Calculated properties

Task: estimate the ωB97X-D3(BJ) result for the product complex of the gas-phase ligand exchange MoCl5 + Zn(C2H5)2 → Mo(C2H5)Cl4 + Zn(C2H5)Cl (doublet).
Answer: Cl–Zn Mayer bond order (shorter extra bond linking the reactants) 0.41, d(Cl–Zn) of the longer extra bond linking the two reactants 2.56 Å, Cl–Zn Mayer bond order (longer extra bond linking the reactants) 0.24, overall charge on the first reactant's atoms by Hirshfeld (stockholder) partitioning -0.28 e and excess of spin-up over spin-down electrons on the first reactant's atoms 1.00